{"compound": "trigonal hafnium molybdenum nitride HfMoN", "space_group": "No. 156", "system": "C-for-N substitution, 1 of 9 replaced", "method": "DFT-PBEsol", "remark": "doubtful", "substitution energy [eV]": 0.98}
{"compound": "tetragonal ReCsO4", "space_group": "No. 141", "system": "(001) slab, 11.0 Å thin film", "method": "DFT-PBEsol", "electron affinity [eV]": 3.16}
{"compound": "tetragonal calcium rhodium germanide CaRh2Ge2", "space_group": "No. 139", "system": "Zr-for-Ca substitution, 1 of 5 replaced", "method": "DFT-HSE06", "density of states within about 0.4 eV of the Fermi level [states/eV per atom]": 0.293}
{"compound": "tetragonal intermetallic V4W3Cr", "space_group": "No. 123", "system": "(110) slab, 4.3 Å thin film", "method": "DFT-r2SCAN", "mean distance to the nearest neighbour [Å]": 2.429, "distance between the film's outermost nuclei [Å]": 2.039, "shortest distance between two atoms [Å]": 2.296}
{"compound": "NbCo", "space_group": "P63/mmc", "system": "neutral Nb vacancy (6-fold site), 36-atom cell", "method": "DFT-r2SCAN", "density of states within about 0.4 eV of the Fermi level [states/eV per atom]": 1.103}
{"compound": "tetragonal calcium silver tin sulfide CaAg2SnS4", "space_group": "No. 121", "system": "(100) slab, 12.2 Å thin film", "method": "DFT-HSE06", "surface energy [J/m2]": 0.63}
{"compound": "tetragonal scandium cobalt silicide Sc2CoSi2", "space_group": "No. 127", "system": "neutral Sc monovacancy, 30-atom supercell", "method": "DFT-r2SCAN", "density of states within about 0.4 eV of the Fermi level [states/eV per atom]": 0.654}
{"compound": "hexagonal intermetallic Mg3Sc3Rh2", "space_group": "No. 189", "method": "r2SCAN-L", "density of states within about 0.4 eV of the Fermi level [states/eV per atom]": 0.745}
{"compound": "Sc2Te", "space_group": "I4/mmm", "method": "HISS", "density of states within about 0.4 eV of the Fermi level [states/eV per atom]": 0.687}
{"compound": "intermetallic IrCo", "system": "film with its surfaces parallel to the (010) planes, film thickness ca. 8 Å, {0001} surface in the underlying hexagonal setting, Ru substitution at the outermost Co positions", "method": "DFT-r2SCAN", "spin polarisation near the Fermi level [%]": -2.23}
{"compound": "cubic intermetallic YScRhNi", "space_group": "No. 216", "system": "Ti-for-Sc substitution, 1 of 8 replaced", "method": "r2SCAN+SOC", "density of states within about 0.4 eV of the Fermi level [states/eV per atom]": 0.629}
{"compound": "monoclinic SiGe2N4", "space_group": "No. 11", "system": "(010) slab, 4.5 Å thin film", "method": "optB86b-vdW", "theoretical band gap [eV]": 0.56}
{"compound": "cubic zinc oxide ZnO", "space_group": "No. 216", "method": "DFT-HSE06", "theoretical widest gap near the Fermi level [eV]": 2.410, "theoretical gap between filled and empty levels [eV]": 2.410, "lab value": "band gap = 3.27 eV (zinc blende)"}
{"compound": "hexagonal indium vanadium selenide InVSe2", "space_group": "No. 187", "system": "(11-20) slab, 6.6 Å thin film", "method": "DFT (LDA)", "remark": "doubtful: it includes the strain energy of another functional's geometry", "surface energy [J/m2]": 0.98}
{"compound": "orthorhombic barium scandium gold telluride BaScAuTe3", "space_group": "No. 63", "method": "PET-MAD-S 1.6 (machine-learned potential)", "remark": "without LO-TO splitting", "top optical phonon [cm-1]": 206}
{"compound": "trigonal lanthanum lead iodide La2PbI2", "space_group": "No. 164", "method": "SevenNet-l3i5+D3(BJ) (machine-learned potential)", "bulk modulus [GPa]": 24}